InGa3N4 (Cm) by PET-OMAD-S (machine-learned potential) -> speed of sound (longitudinal, polycrystalline) 6.549 km s⁻¹, transverse acoustic velocity vT in polycrystalline form 3.565 km s⁻¹, θD from the mean sound velocity 511.8 K
CoMn7 (Fm-3m) by HSE (remark: doubtful) -> speed of sound (longitudinal, polycrystalline) 4.160 km s⁻¹, transverse acoustic velocity vT in polycrystalline form 2.571 km s⁻¹, θD from the mean sound velocity 331.2 K
HfSi7 (Fm-3m) by PET-OMat-S (machine-learned potential) -> speed of sound (longitudinal, polycrystalline) 4.891 km s⁻¹, transverse acoustic velocity vT in polycrystalline form 1.922 km s⁻¹, θD from the mean sound velocity 262.0 K
MgBeO2 (Cm) by GGA-PBEsol -> speed of sound (longitudinal, polycrystalline) 8.750 km s⁻¹, transverse acoustic velocity vT in polycrystalline form 4.399 km s⁻¹, θD from the mean sound velocity 700.3 K
GaAg2BTeSe3 (P1) by r²SCAN -> speed of sound (longitudinal, polycrystalline) 3.562 km s⁻¹, transverse acoustic velocity vT in polycrystalline form 1.765 km s⁻¹, θD from the mean sound velocity 206.9 K
9R copper by r²SCAN -> speed of sound (longitudinal, polycrystalline) 5.103 km s⁻¹, transverse acoustic velocity vT in polycrystalline form 2.505 km s⁻¹, θD from the mean sound velocity 371.2 K; vs expt.: Cu (3-layer polytype, Fm-3m): Debye temperature 315 K (calorimetric, Debye curve matched to heat capacity at half of 3R); Cu (Fm-3m): longitudinal speed of sound 4.76 km/s (293 K, ultrasonic), transverse speed of sound 2260 m/s (mean value)
CaMnCr4Se8 (F-43m) by MACE-MPA-0 (machine-learned potential) -> speed of sound (longitudinal, polycrystalline) 4.227 km s⁻¹, transverse acoustic velocity vT in polycrystalline form 1.871 km s⁻¹, θD from the mean sound velocity 219.9 K
GaHgRhIr (F-43m) by PET-OMAD-S (machine-learned potential) -> speed of sound (longitudinal, polycrystalline) 3.995 km s⁻¹, transverse acoustic velocity vT in polycrystalline form 1.540 km s⁻¹, θD from the mean sound velocity 210.1 K
HfTi5Mo2Ga4 (C2/m) by GGA-PBEsol -> speed of sound (longitudinal, polycrystalline) 5.436 km s⁻¹, transverse acoustic velocity vT in polycrystalline form 2.842 km s⁻¹, θD from the mean sound velocity 378.0 K
Ga3AlS2Se4 (Cm) by GGA-PBEsol -> speed of sound (longitudinal, polycrystalline) 3.356 km s⁻¹, transverse acoustic velocity vT in polycrystalline form 1.741 km s⁻¹, θD from the mean sound velocity 193.2 K
Ru4LuYGe2Si2 (Amm2) by GGA-PBEsol -> speed of sound (longitudinal, polycrystalline) 5.391 km s⁻¹, transverse acoustic velocity vT in polycrystalline form 2.839 km s⁻¹, θD from the mean sound velocity 370.6 K
Zn4HgTeS4 (P1) by r²SCAN -> speed of sound (longitudinal, polycrystalline) 4.428 km s⁻¹, transverse acoustic velocity vT in polycrystalline form 2.308 km s⁻¹, θD from the mean sound velocity 273.3 K